1. gaseous WCl3Br⁻, quartet, anion of: bromotrichlorotungsten: ωB97X-D3(BJ) W-Cl distance (center to ligand) 2.341 Å, W-Br distance 2.487 Å, smallest Br-W-Cl angle 91 degrees, largest Br-W-Cl angle 120 degrees, smallest Cl-W-Cl angle 90 degrees, largest Cl-W-Cl angle 121 degrees